GaBAs2 (No. 160), at 7.5 GPa; MACE-MPA-0 (machine-learned potential) (remark: without LO-TO splitting); maximum zone-center phonon frequency (no LO-TO splitting): 431 cm-1
BaZnOSe (P63mc), on the lattice of BaZnOS; PBEsol (remark: without LO-TO splitting); maximum zone-center phonon frequency (no LO-TO splitting): 606 cm-1
ordered Ge0.5Sn0.5PbC (No. 156); PBEsol (remark: without LO-TO splitting); maximum zone-center phonon frequency (no LO-TO splitting): 571 cm-1
PdPtCo2Si2 (No. 99), +0.75% [110] uniaxial strain; PET-OMat-S (machine-learned potential) (remark: without LO-TO splitting); maximum zone-center phonon frequency (no LO-TO splitting): 418 cm-1
CdSnSSe (P-6m2), on the lattice of CdPbSSe; HSE06 (remark: without LO-TO splitting); maximum zone-center phonon frequency (no LO-TO splitting): 224 cm-1
Zn4Mg2TeSSe4 (No. 12), keeping the Mg2Cd4TeSSe4 lattice; PET-MAD-S 1.6 (machine-learned potential) (remark: without LO-TO splitting); maximum zone-center phonon frequency (no LO-TO splitting): 248 cm-1
AlY2N3 (No. 71), (010)-plane biaxial strain: +2.4%; r2SCAN+D3(BJ)-ATM (remark: without LO-TO splitting); maximum zone-center phonon frequency (no LO-TO splitting): 563 cm-1
InPdIrSc (No. 119); r2SCAN (remark: without LO-TO splitting); maximum zone-center phonon frequency (no LO-TO splitting): 249 cm-1
GaZnScHf (No. 216); PBEsol (remark: without LO-TO splitting); maximum zone-center phonon frequency (no LO-TO splitting): 235 cm-1
Zr2NbC (No. 63), (010)-plane biaxial strain: +3%; HSEsol (remark: without LO-TO splitting); maximum zone-center phonon frequency (no LO-TO splitting): 488 cm-1
RuAu (P-3m1); PBEsol (remark: without LO-TO splitting); maximum zone-center phonon frequency (no LO-TO splitting): 296 cm-1
PtLa2S (No. 166), keeping the La2PtSe lattice; rev-vdW-DF2 (remark: without LO-TO splitting); maximum zone-center phonon frequency (no LO-TO splitting): 188 cm-1